* 3R-CaGe2: r²SCAN density of states within about 0.2 eV of the Fermi level 0.155 states/eV per atom, mean Fermi velocity 4.312 10⁵ m/s, shear modulus (Hill average) 45.23 GPa, Young's modulus (Hill average) 107.3 GPa, elastic constant C11 118.5 GPa, elastic constant C12 26.39 GPa